{"compound": "zincite (ZnO)", "system": "silicon-vacancy pair (Si_Zn–V_O), net spin 1 μB at charge +3 and 0 μB at charge +2", "method": "HISS", "remark": "one charge is never the lowest (negative U); the pair isn't bound at some charges; this method missed its lab check", "transition level above valence band (+3/+2) [eV]": 1.85, "transition level below conduction band (+3/+2) [eV]": 1.61}
{"compound": "m-HfO2", "system": "magnesium-scandium pair (Mg_Hf–Sc_Hf), in its lowest form at each charge", "method": "HSE", "remark": "the pair may not be bound; its two charges lie on unlike sites or axes; not checked against measurements", "transition level above valence band (-1/-3) [eV]": 1.65, "pressure coefficient of the transition level's height above the valence band (-1/-3) [meV/GPa]": 12, "pressure coefficient of the transition level's depth below the conduction band (-1/-3) [meV/GPa]": -11}
{"compound": "InGaZnO4 (indium gallium zinc oxide)", "space_group": "P2/m, #10", "system": "zinc-vacancy pair (Zn_Ga–V_Ga), with its cations ordered, net spin 1 μB at charge -1 and 0 μB at charge -2", "method": "r²SCAN", "remark": "one charge is never the lowest (negative U); the spin is unsure; the pair isn't bound at some charges; this method missed its lab check", "transition level above valence band (-1/-2) [eV]": 1.25, "transition level below conduction band (-1/-2) [eV]": 0.54}
{"compound": "ordered Hf0.5Zr0.5O2", "space_group": "Pc, #7", "system": "yttrium substitutional on zirconium (Y_Zr), net spin 1 μB at charge 0 and 0 μB at charge -1", "method": "HISS", "remark": "the same atoms are lower as another defect; the host itself traps this carrier about as well; this method missed its lab check", "transition level above valence band (0/-1) [eV]": 1.08, "transition level below conduction band (0/-1) [eV]": 5.41}
{"compound": "zinc blende Si0.5Ge0.5", "system": "hydrogen-oxygen pair (H_i–O_i), an ordered alloy, net spin 0 μB at charge +1 and 1 μB at charge 0, in a metastable form at charge 0", "method": "HSE", "remark": "one charge is never the lowest (negative U); one charge would lose its carrier to a band; depends on the cell's size", "transition level above valence band (+1/0) [eV]": 1.10, "transition level below conduction band (+1/0) [eV]": 0.00}
{"compound": "ordered AlSb0.125As0.875", "space_group": "F-43m, #216", "system": "sulfur substitutional on arsenic (S_As), an ordered alloy, on the 24g site with 4 Al neighbours at a mean 2.47 Å", "method": "r²SCAN with HSE06 band edges + a hydrogenic model with r²SCAN's band mass", "remark": "this method missed its lab check", "transition level above valence band (+1/0) [eV]": 1.62, "transition level below conduction band (+1/0) [eV]": 0.03}
{"compound": "ordered In0.25Al0.75P", "space_group": "P-43m, #215", "system": "hydrogen substitutional on phosphorus (H_P), an ordered alloy", "method": "HSE", "remark": "the host's gap may be too narrow", "transition level above valence band (+2/0) [eV]": 0.98, "transition level below conduction band (+2/0) [eV]": 1.42}
{"compound": "3C-SiC", "system": "silver substitutional on silicon (Ag_Si), net spin 3 μB at charge 0 and 2 μB at charge -1", "method": "DD-r²SCAN", "remark": "the spin is unsure", "transition level above valence band (0/-1) [eV]": 1.78, "transition level below conduction band (0/-1) [eV]": 0.82}
{"compound": "rhombohedral LiNbO3", "space_group": "R3c, #161", "system": "iron interstitial defect (Fe_i)", "method": "HSE", "remark": "a lower state may be missing; a less sure level; less sure for a partly filled d or f shell; an unsure finite-size correction; the carriers may be the host's own; a charge may not be stable; the host's gap is unsure; this method missed its lab check", "transition level above valence band (+6/+5) [eV]": 0.61, "transition level below conduction band (+6/+5) [eV]": 4.52}
{"compound": "cubic La2O3", "system": "nitrogen substitutional on oxygen (N_O)", "method": "r²SCAN with HSE06 band edges", "remark": "r2SCAN misplaces the host's 4f levels; the host's gap may be too narrow; this method missed its lab check", "transition level above valence band (+2/0) [eV]": 1.71, "transition level below conduction band (+2/0) [eV]": 3.21, "transition level above valence band (0/-1) [eV]": 2.20, "transition level below conduction band (0/-1) [eV]": 2.73}
{"compound": "Si2N2O", "space_group": "Cmc21", "system": "Co on Si's site, net spin 6 μB at charge +1 and 5 μB at charge 0", "method": "DD-r²SCAN", "transition level above valence band (+1/0) [eV]": 1.27, "transition level below conduction band (+1/0) [eV]": 6.78}
{"compound": "rhombohedral BaTiO3", "system": "lanthanum substitutional on titanium (La_Ti)", "method": "DD-RSH-CAM", "remark": "less sure for a partly filled d or f shell; this method missed its lab check", "transition level above valence band (+1/-1) [eV]": 1.50, "transition level below conduction band (+1/-1) [eV]": 3.69}